According to DFT-PBE, L12 Co₃Pd has a magnetization M of 1.44 μB per atom.
According to MACE-MPA-0+D3(BJ) (machine-learned potential), a two-dimensional (2D) nanosheet of 3R-gallium selenide (2-layer-thick film) has a cleavage energy of 0.34 J/m^2.
At the DFT-r2SCAN level, the (10-10) surface of wurtzite ZnSe (space group P63mc) (3.5 Å film) shows an ionisation energy of 5.96 eV. Experiment gives ZnSe (F-43m) an ionisation energy of 6.7 eV (approximate value).
According to DFT (LDA), SnSi₅C₆(10-10) surface (space group P31m) (4.8 Å thick film) has an EA of 5.25 eV.
According to DFT-PBEsol, the (100) facet of güggenite (MgCu₂O₃) (8.1 Å thick film) has an EA of 4.51 eV.
At the DFT-r2SCAN level, a neutral vacant zirconium site in ordered Hf₀.₅Zr₀.₅Se₂ (space group P-3m1) (periodic cell with 36 atoms) (remark: doubtful: the moment doesn't fit the electron count, so bands are partly filled on this k-mesh) shows a net spin magnetic moment per cell of 2.256 Bohr magnetons and a largest local spin magnetic moment μ_spin of 0.250 Bohr magnetons.
At the DFT-PBE level, ordered Hf₀.₅Ti₀.₅O₂(110) surface (space group C2/m) (10.9 Å thick film) shows an ionisation energy of 7.24 eV.
According to DFT-PBEsol, CdMg3SeTe2S (space group Pmm2) has a relative permittivity ε_r (electronic contribution, averaged over directions) of 5.765 and a directionally averaged long-wavelength refractive index of 2.401.
At the PET-OMat-S (machine-learned potential) level, Pd₂Cu₃ (space group R-3m) shows a ΔH_f of -0.03 eV/atom.
At the DFT-PBEsol level, ordered Si₂.₅Ge₀.₅N₄ (space group R-3m) shows a calculated bandgap of 2.34 eV.
According to DFT-PBE, MnP-type zirconium monotelluride(010) surface (3.8 Å thick film) has a calculated bandgap of 0.00 eV.
According to PBE+D3(BJ), a vanadium-on-molybdenum substitution (next to 6 Se) in ordered W₀.₅Mo₀.₅S₀.₇₅Se₁.₂₅ (space group P3m1) (1/6 substitution) has a unit-cell edge length a of 3.229 Å, a c-axis length of 24.92 Å, a ⟨d⟩ from the doped site to its 6 NNs of 2.471 Å and a volume change per atom of -0.476 %.
According to DFT-PBEsol, NiCuAl₃ (space group P3m1) has a K_0 of 129 GPa.
According to WC, dhcp cobalt(0001) surface (13.9 Å thick film) (remark: doubtful: it includes the strain energy of another functional's geometry) has a surface energy γ of 2.43 J/m^2. Experiment gives Co (phase not stated) a mean surface energy of 2.282 J/m² (high temperature, printed temperature unit doubtful).
According to PBEsol+D3, ordered Hg₀.₄Zn₀.₆S₀.₈Se₀.₂ (space group R3m) (remark: doubtful: it includes the strain energy of another functional's geometry) has a ΔH_f of -0.52 eV/atom.
At the DFT-PBEsol level, VNbO₄ (space group P2₁/c) shows a unit-cell edge length a of 5.527 Å, a b-axis lattice constant of 4.702 Å, a c-axis length of 5.538 Å, a ρ_calc of 5.330 g/cm^3, an average nearest-neighbor distance of 1.974 Å and an angle β between the conventional lattice vectors a and c of 115.9 degrees.
According to PET-MAD-S 1.6 (machine-learned potential), the (11-20) surface of ScVC2 (space group R-3m) (9.2 Å film) has a surface energy γ of 2.63 J/m^2.
According to vdW-DF2, a two-dimensional (2D) nanosheet of 2H-tungsten ditelluride (thickness 1 layer) has an effective mass of electrons of 0.32 m0.
According to DFT-PBEsol, a neutral Si vacancy (next to 1 Ge and 3 Sn) in Sn2GeSi (space group P3m1) (32-atom cell) has an average DOS within approximately ±0.4 eV of the Fermi level of 0.237 states/eV per atom.
According to PET-OMat-S (machine-learned potential), Ga substituting for Ge (site 2 of 2) in R8 Ge (space group R-3) (1 in 32) has a substitution energy E_sub of 0.18 eV.
According to DFT (LDA), a neutral vacant germanium site (site 4 of 5) in Ge₅Si₇ (space group P3m1) (periodic cell with 36 atoms) (remark: doubtful) has a net spin magnetic moment per cell of 0.000 Bohr magnetons.
At the DFT-PBE level, VMoN₂(11-20) surface (space group P-6m2) (8.5 Å thick film) shows a surface energy γ of 2.45 J/m^2.
At the DFT-r2SCAN level, ordered Si₀.₅Sn₀.₅(100) surface (space group Imm2) (hydrogen-terminated film, 6.3 Å thick) shows a slab thickness between the outermost non-H nuclei of 4.448 Å and a minimum pair distance r_min (H atoms omitted) of 2.339 Å.
At the DFT-PBE level, Sn₃GeSi₂(010) surface (space group Imm2) (hydrogen-terminated film, 6.5 Å thick) shows an ionisation energy of 4.34 eV.